DFT results

MFM capacitor at 0 V (ferroelectric: Pca21 Hf0.5Zr0.5O2 (111), both electrodes: Ir (111)), 6 cation planes thick, ordered alloy, fcc Ir strained to fit the film, abrupt single-domain model, polarization counted from cubic fluorite, with 1/2 O added for each outermost cation at its top interface, polarized away from the top interface by r²SCAN+rVV10 (remark: not checked against measurements) → out-of-plane electric field in the film (negative if it opposes the polarization) -4.1 MV/cm
short-circuited Mo(110)/Pca2_1-Hf0.5Zr0.5O2(001)/Mo(110) heterostructure, thickness 10 cation planes, chemically ordered alloy, bcc-Mo strained in plane to the ferroelectric, atomically sharp interfaces, monodomain, polarization with respect to the cubic fluorite phase by LDA on r²SCAN+rVV10 geometries (remark: not checked against measurements) → out-of-plane electric field in the film (negative if it opposes the polarization) -0.5 MV/cm
a shorted capacitor of polar (Pca21) Hf0.5Zr0.5O2 (001) between O-ended RuO2(100) electrodes, 8 cation planes thick, ordered alloy, rutile RuO2 strained to fit the film, abrupt single-domain model, polarization counted from cubic fluorite, with 1 O added for each outermost cation at its top interface, polarized toward the top interface by PBEsol on r²SCAN+rVV10 geometries (remark: not checked against measurements; carriers spilled into the film in r2SCAN+rVV10, so barriers and fields reflect a pinned band edge, not the interface) → out-of-plane electric field in the film (negative if it opposes the polarization) 8.2 MV/cm
a shorted capacitor of polar (Pca21) HfO2 (001) between Ti-ended TiN(111) electrodes, 8 cation planes thick, rock-salt TiN strained to fit the film, abrupt single-domain model, polarization counted from cubic fluorite, with 1 O added for each outermost cation at its top interface, polarized toward the top interface by RPBE on r²SCAN+rVV10 geometries (remark: not checked against measurements) → out-of-plane electric field in the film (negative if it opposes the polarization) -1.2 MV/cm
a shorted capacitor of polar (Pca21) ZrO2 (111) between Ru(0001) electrodes, 6 cation planes thick, hcp Ru strained to fit the film, abrupt single-domain model, polarization counted from cubic fluorite, with 1/2 O removed and 1/2 F added for each outermost cation at its top interface, polarized toward the top interface by r²SCAN+rVV10 (remark: not checked against measurements) → out-of-plane electric field in the film (negative if it opposes the polarization) 1.0 MV/cm
shorted MIM structure with nickel-terminated NiAl(001) plates and a (001)-oriented P4mm PbZr0.5Ti0.5O3 insulator, 16 cation planes thick, ending in (Zr,Ti)O2 below and PbO above, ordered alloy, CsCl-type NiAl strained to fit the film, abrupt single-domain model, polarized away from the top interface by LDA on r²SCAN+rVV10 geometries (remark: not checked against measurements; carriers spilled into the film in r2SCAN+rVV10, so barriers and fields reflect a pinned band edge, not the interface) → out-of-plane electric field in the film (negative if it opposes the polarization) -5.1 MV/cm
short-circuited W(110)/Pca2_1-Hf0.5Zr0.5O2(001)/W(110) heterostructure, 8 cation planes thick, ordered alloy, bcc W strained to fit the film, abrupt single-domain model, polarization counted from cubic fluorite, with 1/2 O removed and 1/2 F added for each outermost cation at its top interface, polarized toward the top interface by TASK on r²SCAN+rVV10 geometries (remark: not checked against measurements) → out-of-plane electric field in the film (negative if it opposes the polarization) 2.3 MV/cm
short-circuited bottom SrRuO3(001) (SrO-terminated) / tetragonal P4mm BaTiO3(001) / top Ir(001) capacitor, 17-cation-plane film with TiO2 terminations, cubic-perovskite SrRuO3 and fcc Ir matched to the film in-plane lattice, sharp interfaces, single domain, P pointing toward the bottom interface after spontaneously switching from the opposite state by PBEsol on r²SCAN+rVV10 geometries (remark: not checked against measurements; sensitive to spin; a band edge is near the Fermi level in r2SCAN+rVV10, so carriers may spill into the film) → out-of-plane electric field in the film (negative if it opposes the polarization) -0.9 MV/cm
Ag(001)/P4mm-PbTiO3(001)/Ag(001) junction in short circuit, N = 16 cation planes, terminations TiO2 (bottom) and PbO (top), Ag electrodes, fcc, in-plane lattice set by the film, sharp interfaces, single domain, P toward the top interface by LDA on r²SCAN+rVV10 geometries (remark: not checked against measurements; the electrode is strained by up to 5.0%; sensitive to the k-mesh; a band edge is near the Fermi level in r2SCAN+rVV10, so carriers may spill into the film) → out-of-plane electric field in the film (negative if it opposes the polarization) -2.7 MV/cm
short-circuited Ru(0001)/Pca2_1-Hf0.5Zr0.5O2(111)/Ru(0001) heterostructure, 6 cation planes, ordered alloy, hcp Ru strained to fit the film, single-domain abrupt model, P vs cubic fluorite, top-interface electrode layer of W instead of Ru, P↓ away from the top by PBEsol on r²SCAN+rVV10 geometries (remark: not checked against measurements) → out-of-plane electric field in the film (negative if it opposes the polarization) 3.0 MV/cm